Calculated properties

When an In substitutional on Si in Co2HfSi2 (I4/mmm) (sublattice concentration 1/10) is calculated with DFT-HSE06, the electronic density of states near the Fermi level (within about 0.4 eV) is 0.299 states/eV per atom.
When a neutral O vacancy in Mn2ZnO6 (P-31m) (27-atom cell) is calculated with DFT-r2SCAN, the electronic density of states near the Fermi level (within about 0.4 eV) is 0.348 states/eV per atom, the spin polarization near the Fermi level is 98.02 %, the M_tot per cell is 14 μ_B and the maximum local spin moment is 2.440 μ_B.